crystal  symmetry  functional  formation enthalpy [eV per atom]  experiment
Zr14CoNi2Cu17  P1, no. 1  r2SCAN  -0.21  -
Tl2PbSb  P4/nmm  r2SCAN  0.01  -
CsYbBr3  Pm-3m  r²SCAN+rVV10  -2.18  -
KGeSiH  C2/m  r2SCAN  -0.18  -
Rb2CdSiTe4  I-42m, no. 121  r²SCAN+rVV10  -0.75  -
SbOCl  Pnma  r²SCAN+D4  -1.30  SbOCl (monoclinic, P21/c): formation enthalpy -380 kJ/mol, or -1.31 eV/atom (298 K)
Pb(NO3)F  Imm2, no. 44  r2SCAN  -1.05  -
Pt2AuH  P3m1, no. 156  r2SCAN  0.07  -
NdPtSb  P63mc  PBEsol  -1.11  -
NiSi4P3  Pmm2, no. 25  r2SCAN  -0.21  -
LuNiB4  Cmmm, no. 65  r2SCAN  -0.59  -
La3Y4Pd2Ag3  P4/mmm, no. 123  r2SCAN  -0.43  -
La2BeN2  I4/mmm, no. 139  r²SCAN+rVV10  -1.27  -
Na2AgNbSe4  C2, no. 5  r²SCAN+rVV10  -0.90  -
Th2PtGe2  P63/mmc, no. 194  r2SCAN  -1.05  -
KLiBe2F6  P42/nnm, no. 134  r²SCAN+rVV10  -3.34  -
In2ZrSi3O9  P63/m, no. 176  HSE06  -2.59  -
KCdAs3O6  P3c1, no. 158  r2SCAN  -1.35  -
HfBeB  P-6m2, no. 187  PBE  -0.61  -
Zr3Sn  I4/mmm, no. 139  r2SCAN  -0.37  -
NaScCl4  P2/c  HSE06+D3  -2.31  -
Al2O2(C4O4)  C2/m, no. 12  r²SCAN+rVV10  -1.54  -
yttrium cyanamide (Y2(CN2)3)  C2/m, no. 12  r2SCAN  -0.94  -
Na5HfAs3  P21/c, no. 14  r2SCAN  -0.75  -